DFT results

DFT-HSE06 run on tetragonal AlF5Tl2 in P4/mmm, No. 123 finished: calculated E_gap = 4.91 eV
r2SCAN+rVV10 run on trigonal Ga2Mg2S3Te2 in P-3m1, No. 164 finished: calculated E_gap = 1.59 eV